DFT-HSE06 gives Fe2Pt2Ni3 in No. 12 (remark: doubtful: the run may have ended in a false, metastable or unconverged electronic or spin state) a net magnetic moment μ of 1.38 μ_B/atom. DFT-r2SCAN predicts that the Ni3AuSb8 (0001) surface in No. 148 (7.3 Å thick layer) has a WF of 4.64 eV. DFT-HSE06 predicts that the (010) surface of Al5NP3As in Imm2 (5.7 Å film) has a computed smallest direct gap of 0.738 eV. r2SCAN+rVV10 gives an As atom occupying a Se lattice site (site 1 of 2) in beta-selenium dioxide (1 of 8 replaced) a total magnetization of the cell of 1 μ_B and a largest single-site spin moment (m_max) of 0.247 μ_B.